First-principles data

r²SCAN+D4 run on BaSrCuO₃ (space group Imm2) finished: density of states within about 0.2 eV of the Fermi level = 0.115 states/eV per atom
DFT (PBEsol) run on YBaCuRuO5 (space group P4mm), +1.6% biaxial strain in the (001) plane, other dimensions held finished: density of states within about 0.2 eV of the Fermi level = 0.435 states/eV per atom, spin polarisation near the Fermi level = 0.92 %, energy relative to the unstrained cell = 8.951 meV/atom, mean in-plane stress, positive in tension = 7.188 GPa
DFT (PBE) run on bcc V, at 5 GPa finished: density of states within about 0.2 eV of the Fermi level = 1.727 states/eV per atom, mean Fermi velocity = 4.035 10⁵ m/s, Drude plasma energy (mean over directions) = 8.303 eV, resistivity times mean free path, ρλ (mean over directions) = 3.416 10⁻¹⁶ Ω m² [expt.: V (Im-3m) at ambient pressure: plasma energy 4.92 eV (from infrared Drude fit, optical)]
r2SCAN meta-GGA run on Li2AgBi (space group F-43m), +0.5% uniaxial strain along [001] finished: density of states within about 0.2 eV of the Fermi level = 0.020 states/eV per atom, energy relative to the unstrained cell = 0.008 meV/atom, uniaxial stress, positive in tension = 0.055 GPa
r2SCAN meta-GGA run on TiAl2 (space group Cmmm) finished: density of states within about 0.2 eV of the Fermi level = 0.407 states/eV per atom
DFT (PBEsol) run on TiN (space group P6₃/mmc) finished: density of states within about 0.2 eV of the Fermi level = 0.353 states/eV per atom, shear modulus (Hill average) = 156.0 GPa, Young's modulus (Hill average) = 397.8 GPa, elastic constant C11 = 571.7 GPa, elastic constant C12 = 164.6 GPa, elastic constant C13 = 131.4 GPa [expt.: TiN (Fm-3m): Young's modulus 440 GPa; TiN (cubic, Fm-3m): shear modulus 192 GPa]
DFT (PBE) run on ScGaTe₂H₂ (space group Pmm2) finished: density of states within about 0.2 eV of the Fermi level = 0.208 states/eV per atom
DFT (PBEsol) run on ScNi₂ (space group Fd-3m), +1% biaxial strain in the (001) plane finished: density of states within about 0.2 eV of the Fermi level = 0.721 states/eV per atom, energy relative to the unstrained cell = 1.582 meV/atom, mean in-plane stress, positive in tension = 1.984 GPa